Within GGA-PBEsol, the (11-20) surface of RuRhCoAl (P3m1) (5.4 Å film) is found to have a WF of 4.50 eV.

Within GGA-PBEsol, the (001) facet of PtCu5 (P2/m) (12.5-Å-thick slab) is found to have a WF of 4.99 eV.

Within GGA-PBEsol, the (11-20) surface of Fe3Co2Ni (P3m1) (7.3 Å film) (remark: not the ground state) is found to have a WF of 4.23 eV.

The (100) facet of NiBi4 (P4/nbm) (9.7-Å-thick slab) was studied in r²SCAN, where its WF equals 3.75 eV.

The (001) facet of UMoC2 (Pnma) (16.5-Å-thick slab) was studied in r2SCAN+SOC, where its WF equals 4.81 eV.

Within LDA, the (10-11) surface of La6AuAg2 (P-3m1) (8.5 Å film) is found to have a WF of 2.89 eV.

The (010) facet of ZrTa2C3 (C2/c) (14.3-Å-thick slab) was studied in HSE, where its WF equals 3.18 eV.

Within GGA-PBEsol, the (100) facet of YScAs (P4/nmm) (10.2-Å-thick slab) is found to have a WF of 3.41 eV.